model SiOCH: methylated a-SiO<sub>2</sub>, 2.8 Si-CH<sub>3</sub> nm⁻², 1.4 OH nm⁻², reaction O-H* + Ru(dmbd)(CO)3 → O-Ru(CO)3(dmbd·H)* (Ru(dmbd)(CO)3 = tricarbonyl(2,3-dimethylbutadiene)ruthenium) at a full inhibitor layer of bis(dimethylamino)dimethylsilane (bound by SiMe2(NMe2)2 + H* → SiC4H12N* + C2H7N; 0.7 per nm²), 1.45 nm² surface unit cell / r2SCAN+rVV10 (remark: one patch of a glass that a learned potential made; the slab may have a lower form) / Bader atomic charge of the O atom taking part in the reaction, at the transition state: -1.46 e / Bader atomic charge of the H atom taking part in the reaction, at the transition state: 0.47 e / Bader atomic charge of the Ru atom taking part in the reaction, at the transition state: 1.05 e / Bader atomic charge of the C atom taking part in the reaction, at the transition state: -0.37 e